Calculated properties

Task: estimate the PBEsol+DMFT at 600 K, paramagnetic result for NiSeS in P2₁3 (double counting: following, kelvin: 600).
Answer: gap in the paramagnetic DMFT spectral function 0.0 eV, m*/m_band (DMFT) 1.7, Sommerfeld parameter γ per f.u. in dynamical mean-field theory (DMFT) 10.2 mJ/(mol K²), largest dynamically screened local magnetic moment along a single axis in the paramagnetic phase (DMFT) 0.3 Bohr magnetons and maximum instantaneous local moment along a single axis (DMFT) 1.08 Bohr magnetons

Task: estimate the PBEsol+DMFT at 600 K with a fixed double counting, paramagnetic result for VMnGe in Pnma (double counting: fixed, kelvin: 600).
Answer: gap in the paramagnetic DMFT spectral function 0.0 eV, largest dynamically screened local magnetic moment along a single axis in the paramagnetic phase (DMFT) 2.3 Bohr magnetons and maximum instantaneous local moment along a single axis (DMFT) 2.86 Bohr magnetons